Computed values

dielectric-dependent PBE0 run on amorphous Hf0.8Zr0.2O2 on Si (remark: a learned potential made the glass; this method failed its lab check) finished: calculated band gap of the dielectric = 6.066 eV
r²SCAN run on Ta on Ge(110) finished: interface energy per unit area = 0.95 J/m²
r2SCAN+rVV10 run on trigonal Ta₂C (01-11) on cubic CaSe (100) (remark: this method failed a lab check: work of separation) finished: separation work = 1.09 J/m²
r2SCAN+rVV10 run on orthorhombic TiB (001) on cubic MgO (100) (remark: this method failed a lab check: work of separation) finished: separation work = 2.04 J/m²
r2SCAN+rVV10 with HSE06 band edges run on tetragonal Ni₃P (110)/tetragonal BaHI (001) Schottky contact (remark: this method failed a lab check: a barrier's change between two metals on one substrate) finished: Schottky barrier Φ_n = 1.60 eV, Schottky barrier Φ_p = 1.89 eV
r2SCAN+rVV10 run on hexagonal GaN (10-10) on hexagonal BeO (0001)A finished: separation work = 1.53 J/m², shortest nearest-neighbor distance across the interface = 1.71 Å, interface dipole potential step ΔV = 1.20 eV
r²SCAN run on CdPt on amorphous Al2O3 (remark: a learned potential made the glass; this method failed a lab check: effective work function on HfO₂) finished: effective workfunction Φ_eff = 4.433 eV
r2SCAN+rVV10 with HSE06 band edges run on single-layer PdSe₂ supported on Co (10-10) (remark: the sheet didn't stay whole; this method failed a lab check: a barrier's change between two contacts, against spectra) finished: Schottky barrier Φ_n = 1.119 eV, Schottky barrier Φ_p = 1.126 eV
r²SCAN run on HfSn on 3C-SiC(110) finished: interface energy per unit area = 1.39 J/m²
r2SCAN+rVV10 with HSE06 band edges run on monoclinic SrNb₂O₆ (101) covered by TiO₂ (101) (P4₂/mnm) finished: valence band offset ΔE_v (positive if lower in SrNb₂O₆) = 1.28 eV, conduction band offset ΔE_c (positive if lower in SrNb₂O₆) = 0.15 eV
r2SCAN with HSE06 band edges run on ZrRu2 on CdS(10-10) (remark: this method failed its lab check) finished: Schottky barrier Φ_n = 0.05 eV, Schottky barrier Φ_p = 2.11 eV
r2SCAN+rVV10 run on cubic Pd (100) on cubic SrO (100) finished: shortest nearest-neighbor distance across the interface = 2.32 Å, interface dipole potential step ΔV = 2.71 eV